DFT (PBEsol) run on AlB2-type YB₂, (10-11) face, slab thickness = 11.4 Å finished: work function = 3.21 eV